HSE06-D3(BJ)//r2SCAN+rVV10 run on otherwise clean GaAs(001)-c(4×4)α, reaction H* → H(g) (desorption of a radical) at a surface Ga atom, a neighbouring As bears nothing, the dimer is the middle one of its block, 1.28 nm² cell (remark: not checked against measurements; its electronic state is in doubt) finished: E_desorption = 1.89 eV